Simulation summary

Within DFT-HSE06, Fe on W's site beside a vacancy of Se in free-standing monolayer 2H-WSe2 (remark: such sites, shapes and spins missed their lab check) is found to have a distance from the Fe atom to its nearest neighbour, Se (charge +1) of 2.42 Å, a Bader charge of the Fe atom (charge +1) of 0.72 e, a distance from the Fe atom to its nearest neighbour, Se (charge 0) of 2.41 Å, a Bader charge of the Fe atom (charge 0) of 0.88 e, a net spin moment (charge -1) of 3 μB and a distance from the Fe atom to its nearest neighbour, Se (charge -1) of 2.43 Å.